InGaZnO4 (IGZO) in No. 10, S dopant on an O site, Ga and Zn ordered in rows, charge +1, spin 1/2, on the O site with 2 Ga and 2 Zn at a mean 2.03 Å, about Cs symmetry, nucleus: Zn with 4 O at 1.91 to 2.02 Å and 1 S at 2.46 Å, 2.46 Å from the atom with the most spin / HSE06 hybrid DFT (remark: this charge is never the stable one) / quadrupole coupling eQVzz/h of ⁶⁷Zn: -7.49 MHz / field-gradient asymmetry η: 0.06 / net spin on the atom (in its Voronoi cell): 0.040 electrons / net s spin on the atom (in its PAW sphere): -0.008 electrons / net p spin on the atom (in its PAW sphere): -0.007 electrons / net d spin on the atom (in its PAW sphere): 0.047 electrons
ZnO (zinc oxide), C dopant on an O site, charge +1, spin 3/2, about C3v symmetry, nucleus: Zn with 4 O at 1.96 to 1.98 Å, 3.8 Å from the atom with the most spin, mean of 3 alike / PBEsol on HSE06 geometries (remark: this charge is never the stable one) / quadrupole coupling eQVzz/h of ⁶⁷Zn: -2.46 MHz / net spin on the atom (in its Voronoi cell): 0.000 electrons